Computed values

Crystal, System, Theory, Remark, Result
Cu(111): BH2OC(CH3)(CHC(CH3)(O))* -> BHOC(CH3)(CHC(CH3)(O))* + H*, -, r2SCAN+rVV10//rev-vdW-DF2, the same calculation in rev-vdW-DF2 missed its lab check, "forward barrier E_a,fwd, referenced to the adsorbed reactant 0.58 eV; saddle-point energy with respect to the gaseous reactant -0.04 eV"
reaction Ir(acac)(CO)2* → Ir(CH3C(O)CC(CH3)O)(CO)2* + H* on Ir(111), acac: acetylacetonate, r2SCAN+rVV10//rev-vdW-DF2, the same calculation in rev-vdW-DF2 missed its lab check, "forward barrier E_a,fwd, referenced to the adsorbed reactant 0.99 eV; saddle-point energy with respect to the gaseous reactant -2.58 eV"
decomposition of the BF adsorbate to B and F adatoms on tungsten (110), -, optB88-vdW//rev-vdW-DF2, the same calculation in rev-vdW-DF2 missed its lab check, "forward barrier E_a,fwd, referenced to the adsorbed reactant 1.36 eV"
the reaction cyclo[C(CH3)CH2CH2CHCH]* → MeCpH* + H* on Pt(111), MeCpH: 1-methylcyclopentadiene, r2SCAN+rVV10//rev-vdW-DF2, the same calculation in rev-vdW-DF2 missed its lab check, "forward barrier E_a,fwd, referenced to the adsorbed reactant 0.66 eV"
surface reaction SiHN(C(CH3)(NCH3))(CH3)(ads) → SiN(C(CH3)(NCH3))(CH3)(ads) + H(ads) on CoSi2(111) with Si termination, -, rev-vdW-DF2, this method missed its lab check, "forward barrier E_a,fwd, referenced to the adsorbed reactant 1.06 eV"
hydrogen loss from adsorbed SiH3I (SiH3I* → SiH2I* + H*) on the Si/Ti-terminated C54-TiSi2(131) slab with bulk axes a < b < c, -, r2SCAN+rVV10//rev-vdW-DF2, the same calculation in rev-vdW-DF2 missed its lab check; it probably has a faster way to split, "forward barrier E_a,fwd, referenced to the adsorbed reactant 0.01 eV; saddle-point energy with respect to the gaseous reactant -1.77 eV"
surface reaction SiHCH2CHCH2* → SiCH2CHCH2* + H* on the Si-terminated IrSi(011) surface (axes b < a < c), -, optB88-vdW//rev-vdW-DF2, the same calculation in rev-vdW-DF2 missed its lab check, "forward barrier E_a,fwd, referenced to the adsorbed reactant 0.41 eV"
Si2H6* → SiH3SiH2* + H* on Mo(111), -, RPBE//rev-vdW-DF2, it probably has a faster way to split, "forward barrier E_a,fwd, referenced to the adsorbed reactant 0.06 eV; saddle-point energy with respect to the gaseous reactant -0.99 eV"